Computed values

Within DD-PBE0, Cs₂PdF₆ [#225] (in the Fr₂PdF₆ lattice) is found to have a theoretical electronic band gap of 8.0 eV.
Within r2SCAN, Zr3Cr2C2N3 [R3m] is found to have a theoretical electronic band gap of 0.0 eV.
Within HSE06, Fe2Mn2Pd3 [R3m] (remark: not the ground state) is found to have a theoretical electronic band gap of 0.0 eV.
LaYNi₄Ga₂ [#187] (under biaxial strain of +2.4% in the (0001) plane) was studied in HLE17, where its theoretical electronic band gap equals 0.0 eV.